Task: estimate the DFT (PBEsol) result for Sn₂LaCsO₆ [P4/mmm, #123] (-1.5% uniaxial strain along [001]).
Answer: strain energy 2.738 meV/atom and axial stress under uniaxial loading (tensile positive) -4.076 GPa

Task: estimate the PET-OMat-S (machine-learned potential) result for B20 CoGe (-1.2% biaxial strain in the (001) plane).
Answer: strain energy 2.563 meV/atom and mean in-plane stress σ∥ (positive = tensile) -2.810 GPa

Task: estimate the PET-OMat-S (machine-learned potential) result for In₂FeS₄ [I4̄, #82] (-1.5% biaxial strain in the (110) plane).
Answer: strain energy 2.402 meV/atom and mean in-plane stress σ∥ (positive = tensile) -1.078 GPa

Task: estimate the rev-vdW-DF2 result for ReVMo₂S₈ [Imm2, #44] (+2.4% biaxial strain in the (010) plane, other dimensions held).
Answer: strain energy 16.02 meV/atom and mean in-plane stress σ∥ (positive = tensile) 6.011 GPa

Task: estimate the MACE-MPA-0 (machine-learned potential) result for GaBN2 [P3m1] (+2% biaxial strain in the (0001) plane, other dimensions held).
Answer: strain energy 9.684 meV/atom and mean in-plane stress σ∥ (positive = tensile) 8.645 GPa

Task: estimate the MACE-MPA-0 (machine-learned potential) result for In6NSb2PAs2 [Cm] (+2.4% biaxial strain in the (001) plane, other dimensions held).
Answer: strain energy 11.41 meV/atom and mean in-plane stress σ∥ (positive = tensile) 2.557 GPa

Task: estimate the rev-vdW-DF2 result for TiZrSrBaO₆ [F4̄3m, #216] (+4.5% uniaxial strain along [001]).
Answer: strain energy 19.73 meV/atom and axial stress under uniaxial loading (tensile positive) 9.654 GPa

Q: What does PET-OMat-S (machine-learned potential) give for D019 InTi₃ [P6₃/mmc, #194] (+1% biaxial strain in the (0001) plane, other dimensions held)?
A: The strain energy is 2.682 meV/atom and the mean in-plane stress σ∥ (positive = tensile) is 2.300 GPa.